crystal	symmetry	case	method	result
GdVO4 (gadolinium vanadate)	I4_1/a, No. 88	-	HSE	max. atomic spin moment ms 6.845 μ_B
AgPd2Sb	-	slab cut parallel to the (110) plane, about 9 Å thick (on the ordered crystal's own axes), with Cu for the outermost Ag	GGA-PBEsol	work function φ 4.77 eV
Ni5Pd2Co	R3m, No. 160	-	mTASK	electronic DOS in a window of about ±0.4 eV centered on the Fermi energy 1.054 states/eV per atom; spin polarization near EF -74.35 %; max. atomic spin moment ms 2.137 μ_B
ScZnIn2	P4/mmm	neutral In vacancy, 32-atom cell	r²SCAN	electronic DOS in a window of about ±0.4 eV centered on the Fermi energy 0.434 states/eV per atom
GaPOS3	P1	Cl substituting for O, 16.7% Cl	r²SCAN+D3(BJ)	calculated ε(lowest unoccupied) − ε(highest occupied) 0.990 eV
ordered Ga0.75Al0.25Sb	C222_1, No. 20	-	HSE03	calculated largest energy gap near the Fermi level 0.883 eV; calculated ε(lowest unoccupied) − ε(highest occupied) 0.883 eV
Rh3BSn	I4/mcm, No. 140	Sb_Sn defect, 1 in 6	optB88-vdW	electronic DOS in a window of about ±0.4 eV centered on the Fermi energy 0.498 states/eV per atom
La4Ga2Al	R-3m	(10-11) surface, 4.4 Å film	r²SCAN	electronic DOS in a window of about ±0.2 eV centered on the Fermi energy 1.167 states/eV per atom